Simulation summary

- O-vacancy defect near the interface of an amorphous SiO$_2$ film on amorphous InGaZnO$_4$ (model #2), 1.7 Å into the a-SiO$_2$ from interface 1: HISS (remark: one site in one model; a metastable level in HSE06; a nearby site is lower; a lower state of another sort isn't counted; includes a wider rearrangement of the stack; the same calculation in HSE06 missed its lab check) +2/+1 CTL referenced to the VBM of amorphous InGaZnO$_4$ 2.99 eV